| Crystal | Symmetry | Case | Method | CBM effective mass [m_e] |
|---|---|---|---|---|
| C8H7BrO2 | P-1 | +2% (001) biaxial strain, out-of-plane dimension fixed | rVV10 | 6.45 |